## Mg on the Si site at the (110) twin boundary in MnP-type NiSi, area per solute atom of 0.68 nm²
GGA-PBEsol results
remark: not checked against measurements
solute segregation energy to the energetically preferred site from a substitutional site in bulk NiSi (negative if bound): -0.38 eV